a-InGaZnO<sub>4</sub> model prepared by cooling at 270 K/ps, O atom (bonded to 2 In and 2 Zn; 4.00 Å from the defect) at an O vacancy holding one H (charge -1; as H on metal; the missing O was bonded to 2 In, 1 Ga and 1 Zn; nearest metals In at 1.9 Å, Ga at 1.9 Å, Zn at 2.0 Å, In at 2.7 Å and Ga at 3.6 Å) by DFT-r2SCAN (remark: not checked against measurements; a learned potential made the glass; it may ionize in a larger cell; metals trap two of the electrons, and in HSE06 such forms are almost never as stable as charge +1; without the cell's charged background, about 0.2 eV higher per unit of positive charge; with the core hole its sign may differ) => O 1s BE shift (initial state only) vs. mean O BE of the defect-free film -0.24 eV, initial-state oxygen 1s core-electron binding energy minus that of the same atom without the defect -0.06 eV
non-crystalline In–Ga–Zn oxide with [In]:[Ga]:[Zn] = 2:1:1, O atom (bonded to 1 In and 2 Ga; to 2 In and 2 Ga without the defect; 2.95 Å from the defect) at interstitial H (charge -1; as a hydroxyl; nearest metals In at 2.5 Å, Zn at 2.6 Å, Ga at 2.6 Å, In at 2.6 Å and In at 3.0 Å) by DFT-r2SCAN (remark: not checked against measurements; a learned potential made the glass; it may ionize in a larger cell; metals trap two of the electrons, and in HSE06 such forms are almost never as stable as charge +1; includes a lasting rearrangement of the glass; without the cell's charged background, about 0.2 eV higher per unit of positive charge; with the core hole its sign may differ) => O 1s BE shift (initial state only) vs. mean O BE of the defect-free film 0.41 eV, initial-state oxygen 1s core-electron binding energy minus that of the same atom without the defect -0.41 eV
amorphous InZnO_x (In/Zn = 1/1), O atom (bonded to 2 In and 2 Zn; 3.47 Å from the defect) at interstitial H (charge +1; as a hydroxyl; nearest metals Zn at 2.4 Å, In at 2.5 Å, Zn at 2.6 Å, In at 2.7 Å and Zn at 2.7 Å) by DFT-r2SCAN (remark: not checked against measurements; a learned potential made the glass; includes a lasting rearrangement of the glass; without the cell's charged background, about 0.2 eV higher per unit of positive charge; with the core hole its sign may differ) => O 1s BE shift (initial state only) vs. mean O BE of the defect-free film -0.15 eV, initial-state oxygen 1s core-electron binding energy minus that of the same atom without the defect 0.06 eV
non-crystalline In–Ga–Zn oxide with [In]:[Ga]:[Zn] = 1:2:1, O atom (bonded to 3 Ga; 2.95 Å from the defect) at an O vacancy (charge +2; the missing O was bonded to 2 Ga and 1 Zn; nearest metals Zn at 2.1 Å, Ga at 2.7 Å, Ga at 2.9 Å, Ga at 3.3 Å and Ga at 3.3 Å) by DFT-r2SCAN (remark: not checked against measurements; a learned potential made the glass; includes a lasting rearrangement of the glass; without the cell's charged background, about 0.2 eV higher per unit of positive charge; with the core hole its sign may differ) => O 1s BE shift (initial state only) vs. mean O BE of the defect-free film 0.78 eV, initial-state oxygen 1s core-electron binding energy minus that of the same atom without the defect -0.05 eV
amorphous In-Ga-Zn oxide (In:Ga:Zn = 1:1:4), O atom (bonded to 1 In, 1 Ga and 1 Zn; 3.95 Å from the defect) at interstitial H (charge -1; as a hydroxyl; nearest metals In at 2.4 Å, Zn at 2.5 Å, In at 2.6 Å, Zn at 2.6 Å and Ga at 3.5 Å) by DFT-r2SCAN (remark: not checked against measurements; a learned potential made the glass; it may ionize in a larger cell; metals trap two of the electrons, and in HSE06 such forms are almost never as stable as charge +1; without the cell's charged background, about 0.2 eV higher per unit of positive charge; with the core hole its sign may differ) => O 1s BE shift (initial state only) vs. mean O BE of the defect-free film -0.25 eV, initial-state oxygen 1s core-electron binding energy minus that of the same atom without the defect -0.01 eV
amorphous GaZnO_x (Ga/Zn = 1/5), O atom (bonded to 1 Ga and 2 Zn; 3.11 Å from the defect) at interstitial H (charge -1; as a hydroxyl; nearest metals Zn at 2.5 Å, Zn at 2.6 Å, Zn at 2.7 Å, Zn at 3.0 Å and Zn at 3.0 Å) by DFT-r2SCAN (remark: not checked against measurements; a learned potential made the glass; it may ionize in a larger cell; metals trap two of the electrons, and in HSE06 such forms are almost never as stable as charge +1; without the cell's charged background, about 0.2 eV higher per unit of positive charge; with the core hole its sign may differ) => O 1s BE shift (initial state only) vs. mean O BE of the defect-free film -0.55 eV, initial-state oxygen 1s core-electron binding energy minus that of the same atom without the defect 0.03 eV
amorphous InGaO_x (In/Ga = 1/1), O atom (bonded to 3 In and 1 Ga; 2.54 Å from the defect) at interstitial H (charge -1; as a hydroxyl; nearest metals In at 2.6 Å, In at 2.7 Å, Ga at 2.8 Å, In at 2.8 Å and In at 3.0 Å) by DFT-r2SCAN (remark: not checked against measurements; a learned potential made the glass; the structure isn't a minimum in HSE06; metals trap two of the electrons, and in HSE06 such forms are almost never as stable as charge +1; includes a lasting rearrangement of the glass; without the cell's charged background, about 0.2 eV higher per unit of positive charge; with the core hole its sign may differ) => O 1s BE shift (initial state only) vs. mean O BE of the defect-free film -0.19 eV, initial-state oxygen 1s core-electron binding energy minus that of the same atom without the defect -0.20 eV
non-crystalline In–Ga–Zn oxide with [In]:[Ga]:[Zn] = 10:1:1, O atom (bonded to 2 In and 1 Ga; 3.83 Å from the defect) at interstitial H (charge -1; as H on metal; nearest metals In at 1.9 Å, In at 2.3 Å, In at 2.9 Å, Ga at 3.1 Å and Ga at 3.4 Å) by DFT-r2SCAN (remark: not checked against measurements; a learned potential made the glass; usually not the lowest form at this charge; without the cell's charged background, about 0.2 eV higher per unit of positive charge; with the core hole its sign may differ) => O 1s BE shift (initial state only) vs. mean O BE of the defect-free film -0.12 eV, initial-state oxygen 1s core-electron binding energy minus that of the same atom without the defect 0.07 eV